orthorhombic Ba2Rh3Bi4 (space group Fmmm); r²SCAN+rVV10; Bi quadrupolar coupling magnitude: 437 MHz; highest Bi NQR frequency: 72.6 MHz
rhombohedral CaHgAl2Br8 (space group R-3); r²SCAN+rVV10; Al quadrupolar coupling magnitude: 6.91 MHz; highest Al NQR frequency: 2.07 MHz
Pd2PtIn (space group Pmmn); r2SCAN meta-GGA; In quadrupolar coupling magnitude: 26.7 MHz; highest In NQR frequency: 4.38 MHz
hexagonal ScZrCu4Ga2 (space group P-6m2); r2SCAN meta-GGA; Zr quadrupolar coupling magnitude: 12.1 MHz; highest Zr NQR frequency: 3.63 MHz; gallium electric field gradient (Vzz): 9.78 ×10²¹ V/m²; ηQ(Ga): 0.00; Ga quadrupolar coupling magnitude: 40.4 MHz; highest Ga NQR frequency: 20.2 MHz
monoclinic CaY3Ru (space group P2_1/m); r2SCAN meta-GGA; Ru quadrupolar coupling magnitude: 63.6 MHz; highest Ru NQR frequency: 18.8 MHz
Ba2NpHfO6 (space group C2/m); r²SCAN+U; Hf quadrupolar coupling magnitude: 142 MHz; highest Hf NQR frequency: 28.4 MHz
cubic Rb3BiS3 (space group P2_13); r²SCAN+rVV10; S quadrupolar coupling magnitude: 23.2 MHz; highest S NQR frequency: 11.7 MHz
tetragonal TiCoIrGe (space group I-4m2); r2SCAN meta-GGA; Co quadrupolar coupling magnitude: 52.3 MHz; highest Co NQR frequency: 11.2 MHz; germanium electric field gradient (Vzz): 4.31 ×10²¹ V/m²; ηQ(Ge): 0.00; Ge quadrupolar coupling magnitude: 20.4 MHz; highest Ge NQR frequency: 3.40 MHz
triclinic C10H8ClN3O2Zn (space group P-1); r²SCAN+rVV10; Cl quadrupolar coupling magnitude: 20.2 MHz; highest Cl NQR frequency: 10.1 MHz
ScHfNi4Ga2 (space group P-6m2); r2SCAN meta-GGA; Hf quadrupolar coupling magnitude: 980 MHz; highest Hf NQR frequency: 210 MHz; gallium electric field gradient (Vzz): 10.9 ×10²¹ V/m²; ηQ(Ga): 0.00; Ga quadrupolar coupling magnitude: 45.1 MHz; highest Ga NQR frequency: 22.6 MHz
rhombohedral CaAu12In6 (space group R-3); r2SCAN meta-GGA; In quadrupolar coupling magnitude: 242 MHz; highest In NQR frequency: 37.4 MHz
hexagonal Y6GaBi2 (space group P-62m); r²SCAN+rVV10; Bi quadrupolar coupling magnitude: 6.38 MHz; highest Bi NQR frequency: 1.06 MHz